DFT results

## Pt3CuAl2 (P3m1), +3.6% biaxial strain in the (0001) plane, other dimensions held
EAM (force field) results
remark: doubtful: it relaxed to a cell whose proportions differ from the given one's by over 8%; without LO-TO splitting
highest-frequency Γ mode without LO–TO splitting: 234 cm⁻¹

## orthorhombic AlBN2 (Pmn2_1)
r²SCAN results
remark: without LO-TO splitting
highest-frequency Γ mode without LO–TO splitting: 996 cm⁻¹